Simulation summary

ScRhTe (F-43m), +2.25% biaxial strain in the (001) plane, other dimensions held | hybrid DFT (HSE06) | computed energy band gap: 0.72 eV